Nb (space group Im3̄m), pair of substitutional titanium (replacing niobium) and interstitial oxygen atoms, 108-site supercell, 3.69 Å apart, sharing 2 host neighbours, O beside 6 Nb by r²SCAN → d_min(O-Nb) 2.05 Å
C₂H₅ adsorbed on the (110) face of molybdenum with an existing adlayer of 2.3 acac/nm², 1.75 nm² cell, acac: acetylacetonate by rev-vdW-DF2 (remark: the layer has a lower arrangement that the search missed) → nearest surface Mo distance from adsorbate C 2.26 Å, nearest surface Mo distance from adsorbate H 2.07 Å, largest C-H bond length inside the adsorbate 1.16 Å, length of the C–C bond in the adsorbed state 1.52 Å